Simulation summary

SCAN predicts that Pb2GeSiP4 (I-4) (remark: doubtful: the gap is so narrow that the bands may be crossed or inverted) has a computed direct gap Eg,dir of 0.486 eV.

DFT (LDA) predicts that ordered WS0.5Se1.5 (P3m1) has a computed direct gap Eg,dir of 1.215 eV.

SOGGA11-X predicts that Lu6TeO12 (R-3) has a computed direct gap Eg,dir of 6.961 eV.

DFT-HSE06 predicts that In3Ru (P42/mnm) has a computed direct gap Eg,dir of 1.124 eV.